First-principles data

manganese hafnium selenide MnHfSe3 (space group #40) by r²SCAN+rVV10 (remark: elastically unstable) => elastic stiffness C44 -5.7 GPa, elastic stiffness C55 26.6 GPa, elastic stiffness C66 13.5 GPa
Sc4BiSbSe2 (space group P2/m) by DFT (r2SCAN) => elastic stiffness C11 128 GPa, elastic stiffness C12 37.3 GPa, elastic stiffness C13 54.6 GPa, elastic stiffness C22 129 GPa, elastic stiffness C23 55.0 GPa, elastic stiffness C33 123 GPa